[ωB97M-V/SMD//B3LYP-D4 with 12 explicit outer waters] reaction [Co(NH3)2(H2O)4]²⁺ + NH3 ⇌ [Co(NH3)3(H2O)3]²⁺ + H2O in aqueous solution (remark: this method missed its lab check; the method's mean absolute error on like measurements is 1.8 log units): log10 K_assoc at T = 25 °C = 2.6, standard reaction free energy ΔG° at 25 °C = -14.7 kJ mol⁻¹
[ωB97M(2)//PBE0-D3(BJ)] the gas-phase reaction AgCl(N2) → AgCl + N2 (remark: not checked against measurements): reaction enthalpy for bond cleavage at 298 K = 52.9 kJ mol⁻¹
[DD-PBE0] Cl_O defect in melt-quenched amorphous InGaZnO4 (quench rate: 270 K/ps), Fermi level at E_c, μ referenced to ½E[Cl2] and ½E[O2] (remark: a learned potential made the glass; not checked against measurements): root-mean-square deviation of the formation energy from its site average, charge +1 = 0.77 eV
[RPBE//r2SCAN+rVV10] amorphous SiO2 slab with an areal density of 4.1 OH per nm², etch step (*O)SiF3 + CF2(g) → SiF3-CF2-*O (CF2 inserting into the Si-O back bond; once the site has reacted with 2 HF), reactant-state bonds at one Si centre: r(Si–F) = 1.56/1.57/1.57 Å, r(Si–O) = 1.60 Å, cell area = 1.45 nm² (remark: not checked against measurements; one patch of a glass that a learned potential made; one site of one small amorphous model; the surface is metastable, as it has a lower form): E_ads of the reactant prior to reaction (more negative = stronger binding) = -0.05 eV, product energy with respect to the separated reactants = -0.50 eV, best-site reaction energy, ΔE_r, with the separated reactants as the zero of energy = -0.48 eV
[PBE0-D3(BJ)] gaseous WH5: electric dipole moment = 1.26 D, HOMO energy level = -6.58 eV, theoretical ΔE_HOMO-LUMO = 4.07 eV, E_ZPE = 92.6 kJ mol⁻¹, standard entropy S° at 298 K = 267 J/(mol K), harmonic frequency of the mode with the highest IR intensity = 1966 cm⁻¹
[DFT-r2SCAN] amorphous In-Ga-Zn oxide (In:Ga:Zn = 2:1:1), Ga atom (bonded to 4 O; 2.37 Å from the defect) at interstitial H (charge -1; as a hydroxyl; nearest metals Ga at 2.4 Å, Zn at 2.5 Å, In at 2.6 Å, Zn at 2.7 Å and Ga at 3.1 Å) (remark: not checked against measurements; a learned potential made the glass; metals trap two of the electrons, and in HSE06 such forms are almost never as stable as charge +1; includes a lasting rearrangement of the glass; without the cell's charged background, about 0.2 eV higher per unit of positive charge; with the core hole its sign may differ): Ga 1s binding energy shift in the initial-state approximation, relative to the Ga mean in the pristine film = 0.01 eV, defect-induced initial-state shift in the Ga 1s binding energy of the same atom = 0.15 eV
[r2SCAN+rVV10//rev-vdW-DF2] incoming N atom adsorbed on Rh(111) with 7.0 Cl per nm² already on the surface, 1.01 nm² surface supercell (remark: the same calculation in rev-vdW-DF2 missed its lab check on clean surfaces; the slab's lower magnetic state isn't used): E_form using NH3 gas and H2 gas as references = 1.43 eV, change in E_ads with respect to the pristine surface (positive = less strongly bound) = 1.09 eV
[r2SCAN+rVV10] W (110), bare, reaction Mo(PhEt)2 → C16H19Mo* + H* (by C-H scission; Mo(PhEt)2 = bis(ethylbenzene)molybdenum) at a full inhibitor layer of aniline (bound by aniline → C6H6N* + ½ H2; 2.0 per nm²), less one molecule per cell,, 1.48 nm² surface unit cell: Bader charge of the reacting W atom at the transition state = 0.30 e, Bader charge of the reacting C atom at the transition state = -0.39 e, Bader charge of the reacting H atom at the transition state = -0.16 e
[DFT-r2SCAN] C at the (10-11)[1-210] symmetric tilt grain boundary in hcp Ru, one solute atom per 0.66 nm² (remark: only its sign was checked against measurements): Δ(2γ_int) per solute atom in the Rice-Wang model, solute at its most stable site on either fracture surface (negative = embrittling) = -1.84 eV, work of separation with solute minus that without, per area (solute at the most stable site of either fracture surface) = -0.45 J/m²
[r2SCAN + harmonic transition-state theory] undercoordinated Si atom with three O neighbours near the interface of 4H-SiC/SiO2 on the polar faces of the 4H-SiC, 4.6 Å into the amorphous SiO2 from interface 1, the Si face, (0001), of 4H-SiC against SiO2, total charge 0, reaction: Si-Cl + H2O → Si-OH + HCl (remark: one path at one site in one model; an end point may not be fully relaxed; a higher saddle may be missing; only H's modes are counted, with one too many at the saddle; no tunnelling; not checked against measurements): k_f,H/k_f,D at 125 °C = 1.0, k_f,H/k_f,D at 400 °C = 1.0
[transition-state theory on optB88-vdW//r2SCAN+rVV10] Cu2O(100) with 5.6 bridging OH per nm² (a model of copper's native oxide), H2 adsorbed on a full inhibitor layer of acetic acid (bound by AcOH + OH* → C2H3O2* + H2O; 5.6 per nm²), 1.43 nm² cell, gas at 10 Pa (remark: r2SCAN+rVV10 missed its lab check on layers' densities and losses; the reference surface relaxed to a lower form): log10(equilibrium coverage) of the molecularly adsorbed species at 250 °C, as a fraction of sites and with reactions neglected = -8.0
[r2SCAN ΔSCF on r2SCAN+rVV10 geometries] hydroxylated monoclinic HfO2(001) surface (7.6 bridging OH/nm²), O atom (in C2H3O2; bonded to C, and to Hf of the surface) of reacted acetic acid (split into C2H3O2 (on Hf) and H (on O)), at a coverage of 0.95/nm² (remark: not checked against measurements; other products may be lower): O 1s BE shift (reference: O attached to C in AcOH vapor) = -1.42 eV, O 1s CLS in the initial-state approximation, relative to O bonded to C in isolated AcOH molecules = 0.38 eV, final-state contribution to the O 1s core-level shift relative to O bonded to C in gas-phase AcOH = -1.80 eV
[r2SCAN with HSE06 band edges] rutile MgF2, As interstitial defect, best-case growth conditions for incorporation, μ_As = 0 eV with the elemental standard state as zero (remark: a lower state may be missing; an unsure finite-size correction; not checked against measurements): defect formation energy at the valence band maximum (q = +5) = -7.75 eV, defect formation energy at the valence band maximum (q = +4) = -6.67 eV, defect formation energy at the valence band maximum (q = +3) = -6.43 eV, defect formation energy at the valence band maximum (q = +2) = -3.16 eV, defect formation energy at the valence band maximum (q = -3) = 30.87 eV
[optB88-vdW//rev-vdW-DF2] CH3CH2CH2CH on the (111) surface of platinum (remark: the same calculation in rev-vdW-DF2 missed its lab check): E_form using CH4 gas and H2 gas as references = 2.21 eV
[PBE0-D3(BJ)] gas-phase reaction CoHBr → Co + HBr: size of the imaginary frequency along the reaction coordinate at the transition state = 71 cm⁻¹, Co···H separation in the TS structure for the bond undergoing scission = 1.788 angstrom, Co···Br separation in the TS structure for the bond undergoing scission = 3.233 angstrom, TS Br-H bond distance (bond being made) = 1.537 angstrom
[r2SCAN+rVV10] m-phase ZrO2 (P21/c) with a cerium content of 6.25% of all cations, in-plane cell vectors of the polar phase's (111) plane scaled by +2% biaxial strain, own orientation of lowest energy, one special quasi-random Zr30Ce2O64 cell (remark: not checked against measurements): orientationally averaged static dielectric constant, clamped cell = 22.4, static permittivity normal to the film at fixed strain, with its long axis at about 55° to the film's normal, its twofold axis at about 55° to the film's normal and the normal within its obtuse angle = 23.2, tr(ε_∞)/3 = 5.16, smallest principal component of the clamped static dielectric tensor = 19.5, intermediate principal value of the clamped static dielectric tensor = 23.3, largest principal static dielectric constant at fixed strain = 24.4